Crystal; Space group; Theory; Density of states within about 0.2 eV of the Fermi level [states/eV per atom]; Shear modulus (Hill average) [GPa]; Young's modulus (Hill average) [GPa]; Elastic constant C11 [GPa]; Elastic constant C12 [GPa]; Elastic constant C13 [GPa]
GaGeBi; R-3m, No. 166; DFT-LDA; 0.166; 25.33; 65.23; 84.08; 37.65; 27.79